We ran LDA on an ultrathin sheet of Ir3RhAs4I4 (remark: doubtful: it includes the strain energy of another functional's geometry) and found that its E_mix (reference: RhAsI and IrAsI sheets of the same type) is -6.726 meV atom⁻¹.